DFT results

Q: What does PBE0-D3(BJ)//ωB97X-D3(BJ) give for the gas-phase dissociation MoMeCl2 → MoMeCl + Cl (remark: not checked against measurements)?
A: The bond dissociation energy at 0 K is 4.06 eV.

Task: estimate the CCSD(T)//ωB97X-D3(BJ) result for cleavage of the OsF2–O bond in gas-phase OsOF2 (remark: not checked against measurements; some of this molecule's thresholds have a large triples correction).
Answer: bond dissociation energy at 0 K 5.63 eV

Q: What does ωB97M-V//ωB97X-D3(BJ) give for the gas-phase dissociation InEt3 → InEt2 + C2H5 (remark: not checked against measurements)?
A: The bond dissociation energy at 0 K is 2.47 eV.

Q: What does ωB97M-V//ωB97X-D3(BJ) give for the gas-phase dissociation IrO2Cl → IrO2 + Cl (remark: not checked against measurements)?
A: The bond dissociation energy at 0 K is 3.33 eV.

Task: estimate the ωB97M-V//ωB97X-D3(BJ) result for cleavage of the GeOF–F bond in gas-phase GeOF2 (remark: not checked against measurements).
Answer: bond dissociation energy at 0 K 4.43 eV

Task: estimate the r2SCAN-D4//ωB97X-D3(BJ) result for the gas-phase dissociation AlCl3(NCMe) → AlCl3 + MeCN (NCMe: acetonitrile) (remark: not checked against measurements).
Answer: bond dissociation energy at 0 K 1.28 eV

Q: What does PBE0-D3(BJ)//ωB97X-D3(BJ) give for the gas-phase dissociation ZrCp(NMe2)3 → ZrCp(NMe2)2 + NMe2 (remark: not checked against measurements)?
A: The bond dissociation energy at 0 K is 3.41 eV.

Q: What does ωB97M-V//ωB97X-D3(BJ) give for the gas-phase dissociation WO2(OH)(OtBu) → WO2(OtBu) + OH (remark: not checked against measurements)?
A: The bond dissociation energy at 0 K is 5.06 eV.

Q: What does PBE0-D3(BJ)//ωB97X-D3(BJ) give for cleavage of the IrH2–F bond in gas-phase IrH2F (remark: not checked against measurements)?
A: The bond dissociation energy at 0 K is 3.94 eV.

Q: What does CCSD(T)//ωB97X-D3(BJ) give for cleavage of the SiFCl2–Cl bond in gas-phase SiFCl3 (remark: not checked against measurements)?
A: The bond dissociation energy at 0 K is 4.82 eV.

Q: What does CCSD(T)//ωB97X-D3(BJ) give for the gas-phase dissociation BeI2 → BeI + I (remark: not checked against measurements)?
A: The bond dissociation energy at 0 K is 3.97 eV.

Q: What does CCSD(T)//ωB97X-D3(BJ) give for cleavage of the TaO–Cl bond in gas-phase TaOCl (remark: not checked against measurements; a ground state's spin is unsure; lacks the spin-orbit correction)?
A: The bond dissociation energy at 0 K is 4.38 eV.

Q: What does B2GP-PLYP-D3(BJ)//ωB97X-D3(BJ) give for the gas-phase dissociation GeF3(OH) → GeF3 + OH (remark: not checked against measurements)?
A: The bond dissociation energy at 0 K is 4.42 eV.

Task: estimate the CCSD(T)//ωB97X-D3(BJ) result for cleavage of the HfCl2–I bond in gas-phase HfCl2I (remark: not checked against measurements; includes a large, rough spin-orbit shift; spin-contaminated).
Answer: bond dissociation energy at 0 K 3.56 eV

Task: estimate the ωB97M-V//ωB97X-D3(BJ) result for the gas-phase dissociation PH(tBu) → P(tBu) + H (remark: not checked against measurements).
Answer: bond dissociation energy at 0 K 3.28 eV

Task: estimate the r2SCAN-D4//ωB97X-D3(BJ) result for the gas-phase dissociation Se(OH)(OEt) → Se(OH) + OEt (remark: not checked against measurements; a structure keeps a stray imaginary mode).
Answer: bond dissociation energy at 0 K 2.25 eV